Calculated properties

When Na4SrSe2F2 [#123] is calculated with PBE+D4, the formation energy is -1.72 eV per atom.
We ran MACE-MPA-0 (machine-learned potential) on CoAgNi [#156] and found that its formation energy is 0.27 eV per atom.
When Mg2GeSiO6 [Cc] is calculated with MACE-MPA-0 (machine-learned potential), the formation energy is -2.63 eV per atom.
We ran DFT-r2SCAN on K2ReCl3Br3 [#160] (remark: doubtful: it includes the strain energy of another functional's geometry) and found that its formation energy is -1.42 eV per atom.
When HfSi5C4Ge2 [#25] is calculated with DFT-PBE, the formation energy is 0.16 eV per atom.
We ran PET-OMat-S (machine-learned potential) on Cu2GePAs [#99] and found that its formation energy is 0.16 eV per atom.
When SnSi7 [#156] is calculated with WC, the formation energy is 0.09 eV per atom.
When Cd2HfPbO6 [#87] is calculated with vdW-DF-cx (remark: doubtful: it includes the strain energy of another functional's geometry), the formation energy is -1.74 eV per atom.
We ran PW91 on anti-NiAs-type NbN and found that its formation energy is -1.18 eV per atom. In the lab, NbN (phase not stated) shows a formation enthalpy of -56.2 kcal/mol (298 K).
When YNb [#187] is calculated with DFT-PBEsol, the formation energy is 0.49 eV per atom.
We ran DFT (LDA) on TaNbN2 [#187] (remark: doubtful: it includes the strain energy of another functional's geometry) and found that its formation energy is -1.61 eV per atom.
When polarite (BiPd) is calculated with DFT-PBE, the formation energy is -0.29 eV per atom.